Crystal, Space group, Functional, Result
hexagonal BiRb3, -, HSE06 hybrid DFT, calculated direct band gap 0.39 eV; calculated fundamental gap including spin–orbit effects 0.00 eV
Mg3Ca5Sr, P6_3/mcm, r2SCAN meta-GGA, "absorption cross section per particle volume (C_abs/V) for a small sphere immersed in water, 400 to 700 nm 58 μm²/μm³; absorption cross section per particle volume (C_abs/V) for a small sphere immersed in water, 700 to 1350 nm 4.5 μm²/μm³"